Calculated properties

Hf2Pd3 (#12); r2SCAN; Hf 5d projected DOS at the Fermi level (states/eV per Hf atom) 0.58; Pd 4d projected DOS at the Fermi level (states/eV per Pd atom) 0.13